First-principles data

crystal & case & method & remark & result \\
\hline
Ca and Hf co-doped wurtzite GaN (4.17% and 4.17% of cation sites, respectively) & stress-free, one quasi-random Ga44Ca2Hf2N48 cell & r2SCAN+rVV10 & - & mean Born effective charge of Ga (perpendicular to c) 2.65 e; mean Born effective charge of Ga (along c) 2.79 e; mean Born effective charge of Ca (perpendicular to c) 2.17 e; mean Born effective charge of Ca (along c) 2.30 e; mean Born effective charge of Hf (perpendicular to c) 3.43 e; mean Born effective charge of Hf (along c) 4.00 e \\
tetragonal (P42/nmc) Hf0.75Zr0.25O2 with Ga on 6.25% of the cation sites and compensating vacancies on 1.56% of the O sites & stress-free, one quasi-random Hf23Zr7Ga2O63 cell & r2SCAN+rVV10 & the tetragonal cell is distorted, and is tetragonal only on average; the cell is held, and may deform if free & mean Born effective charge of Ga 3.17 e; mean Born effective charge of Hf 5.23 e; mean Born effective charge of Zr 5.34 e; mean Born effective charge of O -2.60 e \\
Ca and Hf co-doped wurtzite GaN (16.7% and 16.7% of cation sites, respectively) & (0001) film at -2% biaxial strain, one quasi-random Ga32Ca8Hf8N48 cell & r2SCAN+rVV10 & - & mean Born effective charge of Ga (perpendicular to c) 2.69 e; mean Born effective charge of Ga (along c) 2.80 e; mean Born effective charge of Ca (perpendicular to c) 2.23 e; mean Born effective charge of Ca (along c) 2.27 e; mean Born effective charge of Hf (perpendicular to c) 3.53 e; mean Born effective charge of Hf (along c) 3.74 e \\
wurtzite GaN with Mg on 4.17% of the cation sites and Sn on 4.17% of the cation sites & stress-free, one quasi-random Ga44Mg2Sn2N48 cell & r2SCAN+rVV10 & - & mean Born effective charge of Ga (perpendicular to c) 2.64 e; mean Born effective charge of Ga (along c) 2.77 e; mean Born effective charge of Mg (perpendicular to c) 1.87 e; mean Born effective charge of Mg (along c) 1.96 e; mean Born effective charge of Sn (perpendicular to c) 3.23 e; mean Born effective charge of Sn (along c) 3.42 e \\
charge-compensated Ga-doped tetragonal Hf$_{0.5}$Zr$_{0.5}$O$_{2}$ (P42/nmc) with Ga on 6.25% of cation sites and vacancies on 1.56% of O sites & stress-free, one quasi-random Hf15Zr15Ga2O63 cell & r2SCAN+rVV10 & - & mean Born effective charge of Ga 3.30 e; mean Born effective charge of Hf 5.24 e; mean Born effective charge of Zr 5.37 e; mean Born effective charge of O -2.63 e \\
wz-GaN with a cation-site Lu concentration of 8.33% & (0001) film at -2% biaxial strain, one quasi-random Ga44Lu4N48 cell & r2SCAN+rVV10 & - & mean Born effective charge of Ga (perpendicular to c) 2.63 e; mean Born effective charge of Ga (along c) 2.78 e; mean Born effective charge of Lu (perpendicular to c) 2.85 e; mean Born effective charge of Lu (along c) 3.02 e; mean Born effective charge of N (perpendicular to c) -2.65 e; mean Born effective charge of N (along c) -2.80 e \\
charge-compensated Ga-doped tetragonal Hf$_{0.5}$Zr$_{0.5}$O$_{2}$ (P42/nmc) with Ga on 6.25% of cation sites and vacancies on 1.56% of O sites & clamped to the polar phase's (111) plane at -1% biaxial strain, in its own lowest orientation, one quasi-random Hf15Zr15Ga2O63 cell & r2SCAN+rVV10 & the tetragonal cell is distorted, and is tetragonal only on average & mean Born effective charge of Ga 3.33 e; mean Born effective charge of Hf 5.21 e; mean Born effective charge of Zr 5.34 e; mean Born effective charge of O -2.62 e \\
Be and Sn co-doped wurtzite GaN (12.5% and 12.5% of cation sites, respectively) & stress-free, one quasi-random Ga36Be6Sn6N48 cell & r2SCAN+rVV10 & - & mean Born effective charge of Ga (perpendicular to c) 2.64 e; mean Born effective charge of Ga (along c) 2.78 e; mean Born effective charge of Sn (perpendicular to c) 3.26 e; mean Born effective charge of Sn (along c) 3.56 e; mean Born effective charge of Be (perpendicular to c) 1.86 e; mean Born effective charge of Be (along c) 1.95 e \\
tetragonal (P42/nmc) ZrO$_{2}$ co-doped with 12.5 at.% Ga and 12.5 at.% Nb (cation basis) & stress-free, one quasi-random Zr24Ga4Nb4O64 cell & r2SCAN+rVV10 & the tetragonal cell is distorted, and is tetragonal only on average; the cell is held, and may deform if free & mean Born effective charge of Ga 3.51 e; mean Born effective charge of Zr 5.41 e; mean Born effective charge of Nb 6.31 e; mean Born effective charge of O -2.64 e \\
wurtzite GaN with Sc on 25% of the cation sites & (0001) film at +2% biaxial strain, one quasi-random Ga36Sc12N48 cell & r2SCAN+rVV10 & - & mean Born effective charge of Ga (perpendicular to c) 2.72 e; mean Born effective charge of Ga (along c) 2.81 e; mean Born effective charge of Sc (perpendicular to c) 2.99 e; mean Born effective charge of Sc (along c) 3.40 e; mean Born effective charge of N (perpendicular to c) -2.79 e; mean Born effective charge of N (along c) -2.96 e \\
wz-GaN with a cation-site Sc concentration of 33.3% & (0001) film at -1% biaxial strain, one quasi-random Ga32Sc16N48 cell & r2SCAN+rVV10 & - & mean Born effective charge of Ga (perpendicular to c) 2.70 e; mean Born effective charge of Ga (along c) 2.80 e; mean Born effective charge of Sc (perpendicular to c) 3.05 e; mean Born effective charge of Sc (along c) 3.25 e; mean Born effective charge of N (perpendicular to c) -2.81 e; mean Born effective charge of N (along c) -2.95 e \\
wz-GaN with a cation-site Gd concentration of 16.7% & (0001) film at 0% biaxial strain, one quasi-random Ga40Gd8N48 cell & r2SCAN+rVV10 & - & mean Born effective charge of Ga (perpendicular to c) 2.68 e; mean Born effective charge of Ga (along c) 2.78 e; mean Born effective charge of Gd (perpendicular to c) 3.21 e; mean Born effective charge of Gd (along c) 3.50 e; mean Born effective charge of N (perpendicular to c) -2.77 e; mean Born effective charge of N (along c) -2.90 e \\